crystal & symmetry & theory & Hill shear modulus [GPa] & Hill Young's modulus EH [GPa] & elastic stiffness c11 [GPa] & elastic stiffness c12 [GPa] & elastic stiffness c13 [GPa] & elastic stiffness c33 [GPa] \\
\hline
tetragonal Ca5Sb2OTe & No. 123 & SevenNet-0 (machine-learned potential) & 20.59 & 53.26 & 70.77 & 30.09 & 28.76 & 70.41 \\